When a surface Al atom (bonded to 3 N, and to N of the adsorbate; 0.1 Å above the adsorbate-free surface's top heavy atom; Al-N 1.87 to 1.89 Å, Al-adsorbate N 1.87 Å; one of 2 alike) beside reacted Sn(NMe2)4 (split into C4H12N2Sn (on Al and N), C2H6N (on Al and N) and C2H6N (on Al)) on bare, unpassivated (10-10) AlN (adsorbed at a surface density of 0.59 × 10¹⁴ per cm²) is calculated with HSE06 ΔSCF on r2SCAN+rVV10 geometries (remark: its lab check passed, but had no case like this; other products may be lower), the Al 2p3/2 relative binding energy (substrate line set to zero) is 0.22 eV.